DFT results

AlC2 (P6/mmm, No. 191), same cell size and shape as AlB2 | r²SCAN | lowest optical phonon frequency at Γ (imaginary shown as negative) -1140 cm⁻¹